DFT (r2SCAN) predicts that MgAg2Cd (Fm-3m) has a degree of current spin polarization (negative when minority-spin dominated) of 0.00 %, a lowest Drude plasma frequency in any crystal direction of 8.73 eV, a largest principal plasma frequency of 8.73 eV, a ρ × λ of 9.4 10⁻¹⁶ Ω m², a ρ0λ along the optimal transport axis of 9.4 10⁻¹⁶ Ω m² and a (ρλ)_max (worst axis) of 9.4 10⁻¹⁶ Ω m².
DFT (r2SCAN) gives Ta3SiN4 (Pm-3m, #221) a degree of current spin polarization (negative when minority-spin dominated) of 0.00 %, a lowest Drude plasma frequency in any crystal direction of 8.95 eV, a largest principal plasma frequency of 8.95 eV, a ρ × λ of 6.0 10⁻¹⁶ Ω m², a ρ0λ along the optimal transport axis of 6.0 10⁻¹⁶ Ω m² and a (ρλ)_max (worst axis) of 6.0 10⁻¹⁶ Ω m².
DFT (r2SCAN) gives MgHf2N3 (Pnma, #62) a degree of current spin polarization (negative when minority-spin dominated) of 0.00 %, a lowest Drude plasma frequency in any crystal direction of 4.07 eV, a largest principal plasma frequency of 6.11 eV, a ρ × λ of 17.6 10⁻¹⁶ Ω m², a ρ0λ along the optimal transport axis of 12.0 10⁻¹⁶ Ω m² and a (ρλ)_max (worst axis) of 23.9 10⁻¹⁶ Ω m².
DFT (r2SCAN) gives zirconium monosulfide (ZrS) (P4/nmm, #129) a degree of current spin polarization (negative when minority-spin dominated) of 0.00 %, a lowest Drude plasma frequency in any crystal direction of 2.68 eV, a largest principal plasma frequency of 6.95 eV, a ρ × λ of 9.6 10⁻¹⁶ Ω m², a ρ0λ along the optimal transport axis of 7.2 10⁻¹⁶ Ω m² and a (ρλ)_max (worst axis) of 28.3 10⁻¹⁶ Ω m².
DFT (r2SCAN) gives Nb3Se2 (I4/mmm, #139) a degree of current spin polarization (negative when minority-spin dominated) of 0.00 %, a lowest Drude plasma frequency in any crystal direction of 1.63 eV, a largest principal plasma frequency of 4.94 eV, a ρ × λ of 18.1 10⁻¹⁶ Ω m², a ρ0λ along the optimal transport axis of 12.7 10⁻¹⁶ Ω m² and a (ρλ)_max (worst axis) of 120.0 10⁻¹⁶ Ω m².
r²SCAN+rVV10 gives HgSnSe (Cmme) a degree of current spin polarization (negative when minority-spin dominated) of 0.00 %, an rms Fermi velocity of 9.46 10⁵ m/s, a lowest Drude plasma frequency in any crystal direction of 2.90 eV, a ρ × λ of 44.9 10⁻¹⁶ Ω m², a ρ0λ along the optimal transport axis of 32.8 10⁻¹⁶ Ω m² and a (ρλ)_max (worst axis) of 55.4 10⁻¹⁶ Ω m².
r²SCAN+rVV10 gives SrIrAs (P213, #198) a degree of current spin polarization (negative when minority-spin dominated) of 0.00 %, an rms Fermi velocity of 5.32 10⁵ m/s, a lowest Drude plasma frequency in any crystal direction of 2.59 eV, a ρ × λ of 39.3 10⁻¹⁶ Ω m², a ρ0λ along the optimal transport axis of 39.3 10⁻¹⁶ Ω m² and a (ρλ)_max (worst axis) of 39.3 10⁻¹⁶ Ω m².
DFT (r2SCAN) predicts that Cu2PSe4 (I-42m, #121) has a degree of current spin polarization (negative when minority-spin dominated) of 0.00 %, a lowest Drude plasma frequency in any crystal direction of 2.18 eV, a largest principal plasma frequency of 2.39 eV, a ρ × λ of 21.2 10⁻¹⁶ Ω m², a ρ0λ along the optimal transport axis of 20.2 10⁻¹⁶ Ω m² and a (ρλ)_max (worst axis) of 23.6 10⁻¹⁶ Ω m².
DFT (r2SCAN) gives Pd3Se4 (C2/m, #12) a degree of current spin polarization (negative when minority-spin dominated) of 0.00 %, a lowest Drude plasma frequency in any crystal direction of 1.96 eV, a largest principal plasma frequency of 3.20 eV, a ρ × λ of 32.4 10⁻¹⁶ Ω m², a ρ0λ along the optimal transport axis of 23.8 10⁻¹⁶ Ω m² and a (ρλ)_max (worst axis) of 46.8 10⁻¹⁶ Ω m².
DFT (r2SCAN) gives Li6TlPb3 (P21/m, #11) a degree of current spin polarization (negative when minority-spin dominated) of 0.00 %, a lowest Drude plasma frequency in any crystal direction of 3.12 eV, a largest principal plasma frequency of 3.94 eV, a ρ × λ of 27.4 10⁻¹⁶ Ω m², a ρ0λ along the optimal transport axis of 22.3 10⁻¹⁶ Ω m² and a (ρλ)_max (worst axis) of 34.5 10⁻¹⁶ Ω m².
DFT (r2SCAN) gives Sr2Ga3 (Cmcm, #63) a degree of current spin polarization (negative when minority-spin dominated) of 0.00 %, a lowest Drude plasma frequency in any crystal direction of 1.64 eV, a largest principal plasma frequency of 3.65 eV, a ρ × λ of 27.3 10⁻¹⁶ Ω m², a ρ0λ along the optimal transport axis of 16.8 10⁻¹⁶ Ω m² and a (ρλ)_max (worst axis) of 67.7 10⁻¹⁶ Ω m².
r²SCAN+rVV10 gives LiPdSn (P4/nmm) a degree of current spin polarization (negative when minority-spin dominated) of 0.00 %, an rms Fermi velocity of 6.80 10⁵ m/s, a lowest Drude plasma frequency in any crystal direction of 3.29 eV, a ρ × λ of 11.5 10⁻¹⁶ Ω m², a ρ0λ along the optimal transport axis of 9.0 10⁻¹⁶ Ω m² and a (ρλ)_max (worst axis) of 26.3 10⁻¹⁶ Ω m².
r²SCAN+rVV10 predicts that HgSbAs (R3m, #160) has a degree of current spin polarization (negative when minority-spin dominated) of 0.00 %, an rms Fermi velocity of 6.24 10⁵ m/s, a lowest Drude plasma frequency in any crystal direction of 2.37 eV, a ρ × λ of 51.0 10⁻¹⁶ Ω m², a ρ0λ along the optimal transport axis of 43.2 10⁻¹⁶ Ω m² and a (ρλ)_max (worst axis) of 56.0 10⁻¹⁶ Ω m².
DFT (r2SCAN) predicts that Ti5Ga2C3 (R-3m, #166) has a degree of current spin polarization (negative when minority-spin dominated) of 0.00 %, a lowest Drude plasma frequency in any crystal direction of 1.33 eV, a largest principal plasma frequency of 4.20 eV, a ρ × λ of 18.9 10⁻¹⁶ Ω m², a ρ0λ along the optimal transport axis of 13.5 10⁻¹⁶ Ω m² and a (ρλ)_max (worst axis) of 101.9 10⁻¹⁶ Ω m².
DFT (r2SCAN) predicts that AcPd2Si2 (C2/c, #15) has a degree of current spin polarization (negative when minority-spin dominated) of 0.00 %, a lowest Drude plasma frequency in any crystal direction of 2.48 eV, a largest principal plasma frequency of 4.35 eV, a ρ × λ of 19.0 10⁻¹⁶ Ω m², a ρ0λ along the optimal transport axis of 14.4 10⁻¹⁶ Ω m² and a (ρλ)_max (worst axis) of 33.4 10⁻¹⁶ Ω m².
r²SCAN+rVV10 gives BaGa (R-3m) a degree of current spin polarization (negative when minority-spin dominated) of 0.00 %, an rms Fermi velocity of 3.65 10⁵ m/s, a lowest Drude plasma frequency in any crystal direction of 1.46 eV, a ρ × λ of 77.6 10⁻¹⁶ Ω m², a ρ0λ along the optimal transport axis of 70.0 10⁻¹⁶ Ω m² and a (ρλ)_max (worst axis) of 99.2 10⁻¹⁶ Ω m².
DFT (r2SCAN) gives Nb3AuAl3 (Cmcm, #63) a degree of current spin polarization (negative when minority-spin dominated) of 0.00 %, a lowest Drude plasma frequency in any crystal direction of 2.32 eV, a largest principal plasma frequency of 3.40 eV, a ρ × λ of 23.6 10⁻¹⁶ Ω m², a ρ0λ along the optimal transport axis of 17.8 10⁻¹⁶ Ω m² and a (ρλ)_max (worst axis) of 35.1 10⁻¹⁶ Ω m².
DFT (r2SCAN) predicts that Pd4Cu (I4/mmm, #139) has a degree of current spin polarization (negative when minority-spin dominated) of 16 %, a lowest Drude plasma frequency in any crystal direction of 5.54 eV, a largest principal plasma frequency of 6.14 eV, a ρ × λ of 7.4 10⁻¹⁶ Ω m², a ρ0λ along the optimal transport axis of 6.6 10⁻¹⁶ Ω m² and a (ρλ)_max (worst axis) of 9.9 10⁻¹⁶ Ω m².
r²SCAN+rVV10 predicts that AgSnTe2 (P4/mmm, #123) has a degree of current spin polarization (negative when minority-spin dominated) of 0.00 %, an rms Fermi velocity of 7.05 10⁵ m/s, a lowest Drude plasma frequency in any crystal direction of 4.55 eV, a ρ × λ of 14.9 10⁻¹⁶ Ω m², a ρ0λ along the optimal transport axis of 12.1 10⁻¹⁶ Ω m² and a (ρλ)_max (worst axis) of 16.9 10⁻¹⁶ Ω m².
r²SCAN+rVV10 gives NdW6Te8 (R-3, #148) a degree of current spin polarization (negative when minority-spin dominated) of 0.00 %, an rms Fermi velocity of 1.66 10⁵ m/s, a lowest Drude plasma frequency in any crystal direction of 1.04 eV, a ρ × λ of 49.5 10⁻¹⁶ Ω m², a ρ0λ along the optimal transport axis of 27.7 10⁻¹⁶ Ω m² and a (ρλ)_max (worst axis) of 81.3 10⁻¹⁶ Ω m².
DFT (r2SCAN) gives Ni6GeSb (P-6m2, #187) a degree of current spin polarization (negative when minority-spin dominated) of 0.00 %, a lowest Drude plasma frequency in any crystal direction of 3.44 eV, a largest principal plasma frequency of 6.15 eV, a ρ × λ of 11.2 10⁻¹⁶ Ω m², a ρ0λ along the optimal transport axis of 6.0 10⁻¹⁶ Ω m² and a (ρλ)_max (worst axis) of 19.8 10⁻¹⁶ Ω m².
r²SCAN+rVV10 predicts that Ga3Se4 (P-43m, #215) has a degree of current spin polarization (negative when minority-spin dominated) of 0.00 %, an rms Fermi velocity of 5.91 10⁵ m/s, a lowest Drude plasma frequency in any crystal direction of 3.58 eV, a ρ × λ of 23.2 10⁻¹⁶ Ω m², a ρ0λ along the optimal transport axis of 23.2 10⁻¹⁶ Ω m² and a (ρλ)_max (worst axis) of 23.2 10⁻¹⁶ Ω m².
DFT (r2SCAN) gives Ti4CN (Imma) a degree of current spin polarization (negative when minority-spin dominated) of 34 %, a lowest Drude plasma frequency in any crystal direction of 2.74 eV, a largest principal plasma frequency of 2.82 eV, a ρ × λ of 19.2 10⁻¹⁶ Ω m², a ρ0λ along the optimal transport axis of 18.9 10⁻¹⁶ Ω m² and a (ρλ)_max (worst axis) of 19.8 10⁻¹⁶ Ω m².
DFT (r2SCAN) predicts that Li2AgIn (F-43m, #216) has a degree of current spin polarization (negative when minority-spin dominated) of 0.00 %, a lowest Drude plasma frequency in any crystal direction of 7.56 eV, a largest principal plasma frequency of 7.56 eV, a ρ × λ of 9.8 10⁻¹⁶ Ω m², a ρ0λ along the optimal transport axis of 9.8 10⁻¹⁶ Ω m² and a (ρλ)_max (worst axis) of 9.8 10⁻¹⁶ Ω m².
DFT (r2SCAN) gives Mo5Ge3 (I4/mcm, #140) a degree of current spin polarization (negative when minority-spin dominated) of 0.00 %, a lowest Drude plasma frequency in any crystal direction of 2.98 eV, a largest principal plasma frequency of 3.34 eV, a ρ × λ of 17.3 10⁻¹⁶ Ω m², a ρ0λ along the optimal transport axis of 14.7 10⁻¹⁶ Ω m² and a (ρλ)_max (worst axis) of 18.9 10⁻¹⁶ Ω m².
DFT (r2SCAN) gives Y2Si3 (Imm2, #44) a degree of current spin polarization (negative when minority-spin dominated) of 0.00 %, a lowest Drude plasma frequency in any crystal direction of 1.88 eV, a largest principal plasma frequency of 2.91 eV, a ρ × λ of 38.1 10⁻¹⁶ Ω m², a ρ0λ along the optimal transport axis of 28.3 10⁻¹⁶ Ω m² and a (ρλ)_max (worst axis) of 64.1 10⁻¹⁶ Ω m².
DFT (r2SCAN) predicts that Y2Ga3 (Cmcm, #63) has a degree of current spin polarization (negative when minority-spin dominated) of 8 %, a lowest Drude plasma frequency in any crystal direction of 1.99 eV, a largest principal plasma frequency of 3.93 eV, a ρ × λ of 23.9 10⁻¹⁶ Ω m², a ρ0λ along the optimal transport axis of 15.0 10⁻¹⁶ Ω m² and a (ρλ)_max (worst axis) of 58.9 10⁻¹⁶ Ω m².
DFT (r2SCAN) gives Ta2Ge (I4/mcm, #140) a degree of current spin polarization (negative when minority-spin dominated) of 0.00 %, a lowest Drude plasma frequency in any crystal direction of 3.29 eV, a largest principal plasma frequency of 4.18 eV, a ρ × λ of 15.3 10⁻¹⁶ Ω m², a ρ0λ along the optimal transport axis of 11.0 10⁻¹⁶ Ω m² and a (ρλ)_max (worst axis) of 19.0 10⁻¹⁶ Ω m².
DFT (r2SCAN) predicts that Pt2Ge3 (Pnma, #62) has a degree of current spin polarization (negative when minority-spin dominated) of 0.00 %, a lowest Drude plasma frequency in any crystal direction of 2.04 eV, a largest principal plasma frequency of 4.89 eV, a ρ × λ of 24.0 10⁻¹⁶ Ω m², a ρ0λ along the optimal transport axis of 14.8 10⁻¹⁶ Ω m² and a (ρλ)_max (worst axis) of 69.6 10⁻¹⁶ Ω m².
r²SCAN+rVV10 gives RbHf2Se6 (Immm) a degree of current spin polarization (negative when minority-spin dominated) of 0.00 %, an rms Fermi velocity of 16.37 10⁵ m/s, a lowest Drude plasma frequency in any crystal direction of 0.06 eV, a ρ × λ of 41.2 10⁻¹⁶ Ω m², a ρ0λ along the optimal transport axis of 13.8 10⁻¹⁶ Ω m² and a plasma frequency along the a axis of 0.39 eV.
DFT (r2SCAN) gives Y3As2Se (Immm, #71) a degree of current spin polarization (negative when minority-spin dominated) of 0.00 %, a lowest Drude plasma frequency in any crystal direction of 3.97 eV, a largest principal plasma frequency of 4.39 eV, a ρ × λ of 22.8 10⁻¹⁶ Ω m², a ρ0λ along the optimal transport axis of 21.4 10⁻¹⁶ Ω m² and a (ρλ)_max (worst axis) of 25.2 10⁻¹⁶ Ω m².
DFT (r2SCAN) gives Pd2BiTe (P-6m2, #187) a degree of current spin polarization (negative when minority-spin dominated) of 0.00 %, a lowest Drude plasma frequency in any crystal direction of 4.78 eV, a largest principal plasma frequency of 5.46 eV, a ρ × λ of 13.4 10⁻¹⁶ Ω m², a ρ0λ along the optimal transport axis of 12.7 10⁻¹⁶ Ω m² and a (ρλ)_max (worst axis) of 15.0 10⁻¹⁶ Ω m².